InGeSe in R-3m was studied in HSE06 with spin-orbit coupling, on the junction's k-mesh, where its calculated band gap of the junction's crystal, with spin-orbit coupling equals 0.76 eV.

Mg2Ag3SbO6 in R-3c, No. 167 was studied in HSE06 with spin-orbit coupling, on the junction's k-mesh, where its calculated band gap of the junction's crystal, with spin-orbit coupling equals 2.35 eV.

Within HSE06 with spin-orbit coupling, on the junction's k-mesh, CuMg2InS4 in I-42m is found to have a calculated band gap of the junction's crystal, with spin-orbit coupling of 2.39 eV.

Within HSE06 with spin-orbit coupling, on the junction's k-mesh, calcium orthostannate in Pbam, No. 55 is found to have a calculated band gap of the junction's crystal, with spin-orbit coupling of 4.50 eV.

Within HSE06's form (at 40% exact exchange) with spin-orbit coupling, on the junction's k-mesh, Bi2Sb2Te3Se3 in R3m (plane: (1 0 1), donors: 5, acceptors: 5, bias: 0.3, share: 40) is found to have a calculated band gap of the junction's crystal, with spin-orbit coupling of 0.07 eV.

Within HSE06 with spin-orbit coupling, on the junction's k-mesh, calcium trisulfide in Aea2, No. 41 (plane: (0 0 1), donors: 10, acceptors: 10, bias: 0.3, permittivity: 9.74) is found to have a calculated band gap of the junction's crystal, with spin-orbit coupling of 1.84 eV.

Within HSE06 with spin-orbit coupling, on the junction's k-mesh, GaCdCuS3 in Cm, No. 8 is found to have a calculated band gap of the junction's crystal, with spin-orbit coupling of 1.46 eV.

ilmenite NaBiO3 in R-3 was studied in HSE06 with spin-orbit coupling, on the junction's k-mesh, where its calculated band gap of the junction's crystal, with spin-orbit coupling equals 2.65 eV.

Within HSE06 with spin-orbit coupling, on the junction's k-mesh, barium triselenide in P-42_1m, No. 113 is found to have a calculated band gap of the junction's crystal, with spin-orbit coupling of 1.85 eV.

ordered Mg0.5Zn0.5S in P-4m2, No. 115 was studied in HSE06 with spin-orbit coupling, on the junction's k-mesh, where its calculated band gap of the junction's crystal, with spin-orbit coupling equals 3.78 eV.

Within HSE06's form (at 20% exact exchange) with spin-orbit coupling, on the junction's k-mesh, CuRb5O2S in P4/mmm, No. 123 (plane: (1 0 0), donors: 25, acceptors: 25, bias: 0.3, share: 20, permittivity: 23.9) is found to have a calculated band gap of the junction's crystal, with spin-orbit coupling of 2.05 eV.

Within HSE06 with spin-orbit coupling, on the junction's k-mesh, ilmenite sodium antimonate is found to have a calculated band gap of the junction's crystal, with spin-orbit coupling of 4.69 eV.

Within HSE06 with spin-orbit coupling, on the junction's k-mesh, Sr2SbH in P4/mmm, No. 123 (donors: 5, acceptors: 5, bias: 0.3, permittivity: 16.5) is found to have a calculated band gap of the junction's crystal, with spin-orbit coupling of 0.28 eV.

Ca4SiN4 in P21/c was studied in HSE06 with spin-orbit coupling, on the junction's k-mesh, where its calculated band gap of the junction's crystal, with spin-orbit coupling equals 2.46 eV.

Within HSE06 with spin-orbit coupling, on the junction's k-mesh, stishovite (SiO2) in P42/mnm is found to have a calculated band gap of the junction's crystal, with spin-orbit coupling of 7.66 eV.

Within HSE06 with spin-orbit coupling, on the junction's k-mesh, layered hexagonal MoMgN2 is found to have a calculated band gap of the junction's crystal, with spin-orbit coupling of 1.23 eV.